First-principles data

1. rhombohedral perovskite BiAlO3: CAM-B3LYP+SOC computed smallest direct gap 6.543 eV